{"formula": "tetragonal ZnAl2SnP4", "sg": "I-4", "case": "temperature: 300", "xc": "DFT-r2SCAN", "lattice thermal conductivity in its best direction at 300 K by the Boltzmann equation in r2SCAN [W/(m K)]": 29.92, "mean lattice thermal conductivity with one isotope of each element at 300 K by the Boltzmann equation in r2SCAN [W/(m K)]": 30.89, "share of the heat-carrying phonons' scattering that is by four-phonon collisions at 300 K by the Boltzmann equation in r2SCAN [%]": 6.1, "free path beyond which half of the heat is carried at 300 K by the Boltzmann equation in r2SCAN [nm]": 754.6, "lattice thermal conductivity along a at 300 K by the Boltzmann equation in r2SCAN [W/(m K)]": 29.92, "lattice thermal conductivity along b at 300 K by the Boltzmann equation in r2SCAN [W/(m K)]": 29.92}
{"formula": "Lu4Zr3O12", "sg": "P-1", "xc": "DFT-r2SCAN", "lattice thermal conductivity in its best direction at 300 K by the Boltzmann equation in r2SCAN [W/(m K)]": 5.61, "ratio of the lattice thermal conductivity to the linear expansion at 300 K in r2SCAN [MW/m]": 0.81}
{"formula": "orthorhombic MgAl2Te4", "sg": "Pmm2", "case": "temperature: 300", "xc": "r2SCAN+rVV10", "lattice thermal conductivity in its best direction at 300 K by the Boltzmann equation in r2SCAN [W/(m K)]": 9.47, "mean lattice thermal conductivity with one isotope of each element at 300 K by the Boltzmann equation in r2SCAN [W/(m K)]": 6.56, "share of the heat-carrying phonons' scattering that is by four-phonon collisions at 300 K by the Boltzmann equation in r2SCAN [%]": 14.0, "free path beyond which half of the heat is carried at 300 K by the Boltzmann equation in r2SCAN [nm]": 37.7, "lattice thermal conductivity along a at 300 K by the Boltzmann equation in r2SCAN [W/(m K)]": 9.47, "lattice thermal conductivity along b at 300 K by the Boltzmann equation in r2SCAN [W/(m K)]": 6.71}
{"formula": "trigonal AlSnPO6", "sg": "P312", "case": "temperature: 300, grain: 20", "xc": "DFT-r2SCAN", "lattice thermal conductivity in its best direction at 300 K by the Boltzmann equation in r2SCAN [W/(m K)]": 29.85, "mean lattice thermal conductivity with one isotope of each element at 300 K by the Boltzmann equation in r2SCAN [W/(m K)]": 30.80, "share of the heat-carrying phonons' scattering that is by four-phonon collisions at 300 K by the Boltzmann equation in r2SCAN [%]": 1.7, "free path beyond which half of the heat is carried at 300 K by the Boltzmann equation in r2SCAN [nm]": 103.2, "lattice thermal conductivity along a at 300 K by the Boltzmann equation in r2SCAN [W/(m K)]": 29.85, "lattice thermal conductivity along b at 300 K by the Boltzmann equation in r2SCAN [W/(m K)]": 29.85}
{"formula": "monoclinic Pb4Sn2TaAsO13", "sg": "Pc", "xc": "DFT-r2SCAN", "lattice thermal conductivity in its best direction at 300 K by the Boltzmann equation in r2SCAN [W/(m K)]": 1.26}
{"formula": "tetragonal Be3CoS4", "sg": "I-42m", "case": "temperature: 300", "xc": "DFT-r2SCAN", "remark": "without scattering by spins", "lattice thermal conductivity in its best direction at 300 K by the Boltzmann equation in r2SCAN [W/(m K)]": 49.14, "mean lattice thermal conductivity with one isotope of each element at 300 K by the Boltzmann equation in r2SCAN [W/(m K)]": 48.57, "lattice thermal conductivity along a at 300 K by the Boltzmann equation in r2SCAN [W/(m K)]": 49.14, "lattice thermal conductivity along b at 300 K by the Boltzmann equation in r2SCAN [W/(m K)]": 49.14, "lattice thermal conductivity along c at 300 K by the Boltzmann equation in r2SCAN [W/(m K)]": 44.61}
{"formula": "cubic Ba3V2Se8", "sg": "I-43d", "case": "temperature: 300", "xc": "DFT-r2SCAN", "lattice thermal conductivity in its best direction at 300 K by the Boltzmann equation in r2SCAN [W/(m K)]": 0.36, "mean lattice thermal conductivity with one isotope of each element at 300 K by the Boltzmann equation in r2SCAN [W/(m K)]": 0.38, "share of the heat-carrying phonons' scattering that is by four-phonon collisions at 300 K by the Boltzmann equation in r2SCAN [%]": 10.7, "free path beyond which half of the heat is carried at 300 K by the Boltzmann equation in r2SCAN [nm]": 16.7, "lattice thermal conductivity along a at 300 K by the Boltzmann equation in r2SCAN [W/(m K)]": 0.36, "lattice thermal conductivity along b at 300 K by the Boltzmann equation in r2SCAN [W/(m K)]": 0.36}
{"formula": "orthorhombic AlS (aluminum monosulfide)", "sg": "Imm2", "case": "temperature: 300", "xc": "DFT-r2SCAN", "lattice thermal conductivity in its best direction at 300 K by the Boltzmann equation in r2SCAN [W/(m K)]": 23.87, "mean lattice thermal conductivity with one isotope of each element at 300 K by the Boltzmann equation in r2SCAN [W/(m K)]": 17.62, "share of the heat-carrying phonons' scattering that is by four-phonon collisions at 300 K by the Boltzmann equation in r2SCAN [%]": 7.5, "free path beyond which half of the heat is carried at 300 K by the Boltzmann equation in r2SCAN [nm]": 70.1, "lattice thermal conductivity along a at 300 K by the Boltzmann equation in r2SCAN [W/(m K)]": 23.87, "lattice thermal conductivity along b at 300 K by the Boltzmann equation in r2SCAN [W/(m K)]": 13.00}
{"formula": "RaSiO3", "sg": "P-1", "case": "temperature: 300", "xc": "DFT-r2SCAN", "lattice thermal conductivity in its best direction at 300 K by the Boltzmann equation in r2SCAN [W/(m K)]": 0.96, "mean lattice thermal conductivity with one isotope of each element at 300 K by the Boltzmann equation in r2SCAN [W/(m K)]": 0.77, "share of the heat-carrying phonons' scattering that is by four-phonon collisions at 300 K by the Boltzmann equation in r2SCAN [%]": 12.9, "free path beyond which half of the heat is carried at 300 K by the Boltzmann equation in r2SCAN [nm]": 5.6, "lattice thermal conductivity along a at 300 K by the Boltzmann equation in r2SCAN [W/(m K)]": 0.73, "lattice thermal conductivity along b at 300 K by the Boltzmann equation in r2SCAN [W/(m K)]": 0.70}
{"formula": "tetragonal Ba2AuP", "sg": "I41/amd", "xc": "r2SCAN+rVV10", "lattice thermal conductivity in its best direction at 300 K by the Boltzmann equation in r2SCAN [W/(m K)]": 1.94}
{"formula": "rhombohedral Ga3Rh5O12", "sg": "R3", "case": "temperature: 300", "xc": "DFT-r2SCAN", "lattice thermal conductivity in its best direction at 300 K by the Boltzmann equation in r2SCAN [W/(m K)]": 20.36, "mean lattice thermal conductivity with one isotope of each element at 300 K by the Boltzmann equation in r2SCAN [W/(m K)]": 19.69, "share of the heat-carrying phonons' scattering that is by four-phonon collisions at 300 K by the Boltzmann equation in r2SCAN [%]": 3.6, "free path beyond which half of the heat is carried at 300 K by the Boltzmann equation in r2SCAN [nm]": 121.5, "lattice thermal conductivity along a at 300 K by the Boltzmann equation in r2SCAN [W/(m K)]": 20.36, "lattice thermal conductivity along b at 300 K by the Boltzmann equation in r2SCAN [W/(m K)]": 20.36}
{"formula": "VO", "sg": "Pbcm", "case": "temperature: 300, grain: 2", "xc": "DFT-r2SCAN", "remark": "without scattering by spins", "lattice thermal conductivity in its best direction at 300 K by the Boltzmann equation in r2SCAN [W/(m K)]": 48.63, "mean lattice thermal conductivity with one isotope of each element at 300 K by the Boltzmann equation in r2SCAN [W/(m K)]": 38.77, "lattice thermal conductivity along a at 300 K by the Boltzmann equation in r2SCAN [W/(m K)]": 34.38, "lattice thermal conductivity along b at 300 K by the Boltzmann equation in r2SCAN [W/(m K)]": 33.21, "lattice thermal conductivity along c at 300 K by the Boltzmann equation in r2SCAN [W/(m K)]": 48.63}
{"formula": "Mg3HgPo4", "sg": "I-42m", "case": "temperature: 300", "xc": "r2SCAN+rVV10", "lattice thermal conductivity in its best direction at 300 K by the Boltzmann equation in r2SCAN [W/(m K)]": 0.75, "mean lattice thermal conductivity with one isotope of each element at 300 K by the Boltzmann equation in r2SCAN [W/(m K)]": 0.72, "share of the heat-carrying phonons' scattering that is by four-phonon collisions in r2SCAN with dispersion forces at 300 K [%]": 35, "free path beyond which half of the heat is carried at 300 K by the Boltzmann equation in r2SCAN [nm]": 11.0, "lattice thermal conductivity along a at 300 K by the Boltzmann equation in r2SCAN [W/(m K)]": 0.75, "lattice thermal conductivity along b at 300 K by the Boltzmann equation in r2SCAN [W/(m K)]": 0.75}
{"formula": "monoclinic ordered Mg2.75Hg0.25As2", "sg": "Cc", "case": "temperature: 300", "xc": "r2SCAN+rVV10", "lattice thermal conductivity in its best direction at 300 K by the Boltzmann equation in r2SCAN [W/(m K)]": 1.16, "mean lattice thermal conductivity with one isotope of each element at 300 K by the Boltzmann equation in r2SCAN [W/(m K)]": 1.00, "share of the heat-carrying phonons' scattering that is by four-phonon collisions at 300 K by the Boltzmann equation in r2SCAN [%]": 16.2, "free path beyond which half of the heat is carried at 300 K by the Boltzmann equation in r2SCAN [nm]": 11.6, "lattice thermal conductivity along a at 300 K by the Boltzmann equation in r2SCAN [W/(m K)]": 1.16, "lattice thermal conductivity along b at 300 K by the Boltzmann equation in r2SCAN [W/(m K)]": 0.85}
{"formula": "rhombohedral InIrS3", "sg": "R-3", "case": "temperature: 300", "xc": "r2SCAN+rVV10", "lattice thermal conductivity in its best direction at 300 K by the Boltzmann equation in r2SCAN [W/(m K)]": 10.35, "mean lattice thermal conductivity with one isotope of each element at 300 K by the Boltzmann equation in r2SCAN [W/(m K)]": 8.92, "share of the heat-carrying phonons' scattering that is by four-phonon collisions at 300 K by the Boltzmann equation in r2SCAN [%]": 6.0, "free path beyond which half of the heat is carried at 300 K by the Boltzmann equation in r2SCAN [nm]": 94.9, "lattice thermal conductivity along a at 300 K by the Boltzmann equation in r2SCAN [W/(m K)]": 10.35, "lattice thermal conductivity along b at 300 K by the Boltzmann equation in r2SCAN [W/(m K)]": 10.35}
{"formula": "trigonal Co2Al4O9", "sg": "P-3c1", "case": "temperature: 300", "xc": "DFT-r2SCAN", "lattice thermal conductivity in its best direction at 300 K by the Boltzmann equation in r2SCAN [W/(m K)]": 38.27, "mean lattice thermal conductivity with one isotope of each element at 300 K by the Boltzmann equation in r2SCAN [W/(m K)]": 36.89, "share of the heat-carrying phonons' scattering that is by four-phonon collisions at 300 K by the Boltzmann equation in r2SCAN [%]": 1.6, "free path beyond which half of the heat is carried at 300 K by the Boltzmann equation in r2SCAN [nm]": 86.1, "lattice thermal conductivity along a at 300 K by the Boltzmann equation in r2SCAN [W/(m K)]": 35.65, "lattice thermal conductivity along b at 300 K by the Boltzmann equation in r2SCAN [W/(m K)]": 35.65}